| formula | system | functional | remark | result |
|---|---|---|---|---|
| H-decorated O vacancy near the interface of amorphous HfO₂ on amorphous SiO₂ | 1.5 Å into the a-SiO₂ from interface 1 | DFT-HSE06 | one site in one model; the passivant doesn't stay bonded at the defect; its depth differs with its charge; not checked against measurements | Eb(H) at EF = EV of a-HfO₂ (vs. free H atom, Eb > 0 means bound) 4.64 eV |
| H-decorated O vacancy near the interface of amorphous ZrO₂ on amorphous Al₂O₃ | 5.2 Å into the a-Al₂O₃ from interface 1 | DFT-HSE06 | one site in one model; a nearby site is lower; a lower state of another sort isn't counted; a lower structure may be missing; the passivant doesn't stay bonded at the defect; includes a wider rearrangement of the stack; its depth differs with its charge; not checked against measurements | Eb(H) at EF = EV of a-ZrO₂ (vs. free H atom, Eb > 0 means bound) 6.79 eV; hydrogen binding energy (positive when bound, relative to the free atom) for a midgap Fermi level in amorphous ZrO₂ 4.25 eV |
| Cu replacing Ga, plus added H, near the interface of an amorphous SiO₂ layer on amorphous InGaZnO₄ | 2.8 Å into the a-InGaZnO₄ from interface 1 | HISS | one site in one model; a broken-symmetry spin state; not checked against measurements | Eb(H) at EF = EV of a-InGaZnO₄ (vs. free H atom, Eb > 0 means bound) 5.68 eV |
| carbon substituting for silicon with added hydrogen close to the interface of SiO₂ with the (0001) and (000-1) faces of 4H-SiC | distance from interface 2 3.8 Å, within 4H-SiC, (0001̄) C-face in contact with SiO₂ | DFT-r2SCAN | one site in one model; its depth differs with its charge; the passivant doesn't stay bonded at the defect; not checked against measurements | binding energy of H relative to a free H atom (positive if bound), charge state +1 before and after binding 3.54 eV |
| substitutional B on the Si site with added H near the HfO₂/Si(001) interface | d = 0.0 Å from interface 1 (upper Si(001)/a-HfO₂ interface) into amorphous HfO₂ | DFT-r2SCAN | one site in one model; the passivant doesn't stay bonded at the defect; not checked against measurements | binding energy of H relative to a free H atom (positive if bound), charge state 0 before and after binding 3.09 eV; binding energy of H relative to a free H atom (positive if bound), charge state -1 before and after binding 1.52 eV; hydrogen binding energy referenced to the free atom for a Fermi level in the middle of the silicon band gap (positive when bound) 2.94 eV; energy gained on binding a free hydrogen atom when the Fermi level lies at the conduction band minimum of silicon 2.56 eV |
| O on N's site with added H near the interface of Al2O3 on GaN(0001) | N-face GaN(0001̄)/Al₂O₃, interface no. 2, 6.2 Å on the GaN side | DFT-r2SCAN | one site in one model; not checked against measurements | binding energy of H relative to a free H atom (positive if bound), charge state +1 before and after binding -0.49 eV |
| N on O's site with added H near the interface of amorphous Al2O3 on ZnO(11-20) | in the ZnO, 2.3 Å away from interface 1 | DFT-HSE06 | one site in one model; not checked against measurements | binding energy of H relative to a free H atom (positive if bound), charge state +2 before and after binding 3.39 eV; binding energy of H relative to a free H atom (positive if bound), charge state 0 before and after binding 4.10 eV; BE w.r.t. free H atom (positive = bound, midgap EF in ZnO) 3.80 eV; H binding energy Eb (free-atom reference, positive if bound, EF at the ZnO CBM) 3.14 eV |
| N on O's site with added H near the interface of amorphous Al2O3 on bixbyite In2O3(001) | 2.5 Å into the bixbyite In2O3 from interface 1 | DFT-r2SCAN | one site in one model; includes a wider rearrangement of the stack; the passivant doesn't stay bonded at the defect; not checked against measurements | binding energy of H relative to a free H atom (positive if bound), charge state +3 before and after binding 2.79 eV |
| C replacing O, plus added H, near the interface of an amorphous Al₂O₃ layer on amorphous In₃GaZn₂O₈ | 5.3 Å into the a-In₃GaZn₂O₈ from interface 1 | DFT-HSE06 | one site in one model; includes a wider rearrangement of the stack; the passivant doesn't stay bonded at the defect; an unsure charge correction; its depth differs with its charge; not checked against measurements | binding energy of H relative to a free H atom (positive if bound), charge state +5 before and after binding 5.81 eV |
| H-decorated O vacancy near the interface of amorphous HfO₂ on amorphous Al₂O₃ | 0.9 Å into the a-HfO₂ from interface 1 | HISS | one site in one model; the defect moves or rebonds away from this site; a lower structure may be missing; the passivant doesn't stay bonded at the defect; includes a wider rearrangement of the stack; not checked against measurements | binding energy of H relative to a free H atom (positive if bound), charge state +2 before and after binding 0.29 eV; Eb(H) at EF = EV of a-HfO₂ (vs. free H atom, Eb > 0 means bound) 5.89 eV; hydrogen binding energy (positive when bound, relative to the free atom) for a midgap Fermi level in amorphous HfO₂ 2.71 eV |
| C dangling bond (backed by three C) with added H near the interface of SiO2 on diamond(111) | 0.9 Å into the diamond from interface 1 | DFT-r2SCAN | one site in one model; a lower structure may be missing; not checked against measurements | binding energy of H relative to a free H atom (positive if bound), charge state 0 before and after binding 4.47 eV; binding energy (positive if bound) relative to a free H atom (Fermi level at the VBM of diamond) 4.47 eV; binding energy (positive if bound) relative to a free H atom (Fermi level at mid-gap of diamond) 4.47 eV; binding energy (positive if bound) relative to a free H atom (Fermi level at the CBM of diamond) 2.77 eV |
| H-decorated N_Si near the interface of SiO₂ on Si(001), interface model 2 | Si side of interface 1, d = 8.3 Å | DFT-HSE06 | one site in one model; not checked against measurements | binding energy of H relative to a free H atom (positive if bound), charge state +1 before and after binding 2.19 eV |